DFT results

- Cs2SnBrCl3I2 (space group No. 42), +3% biaxial strain in the (100) plane, other dimensions held: DFT-HSE06 calculated band gap 2.0 eV
- ZrMn2O6 (space group No. 162), at 10 GPa: r2SCAN0 (remark: not the ground state) calculated band gap 4.8 eV